DFT results

formula & system & method & remark & min E$_{seg}$ vs. substitutional solute in bulk Ru (E$_{seg}$ < 0: segregation favored) [eV] \\
\hline
W at the (11-24)[1-100] symmetric tilt grain boundary in hcp Ru & one solute atom per 0.65 nm² & r2SCAN & this method missed its lab check & -0.10 \\